First-principles data

Task: estimate the PET-OMat-S (machine-learned potential) result for Ca2PCl in R-3m.
Answer: enthalpy of formation -1.74 eV per atom

Task: estimate the PBE result for WMoCuAl5 in P4/mmm.
Answer: enthalpy of formation -0.20 eV per atom

Task: estimate the r²SCAN+rVV10 result for InSn3 in I4/mmm (remark: doubtful: it includes the strain energy of another functional's geometry).
Answer: enthalpy of formation 0.13 eV per atom

Task: estimate the PBE result for B3N2As in I-4m2.
Answer: enthalpy of formation -0.18 eV per atom

Q: What does r2SCAN give for D022 niobium trialuminide?
A: The enthalpy of formation is -0.49 eV per atom.

Q: What does LAK give for AlB2N2P in P3m1?
A: The enthalpy of formation is -0.67 eV per atom.

Q: What does PBEsol give for TiAgAl2 in P4/mmm?
A: The enthalpy of formation is -0.28 eV per atom.

Task: estimate the PBEsol result for Ba3CdO4 in Pm-3m.
Answer: enthalpy of formation -2.14 eV per atom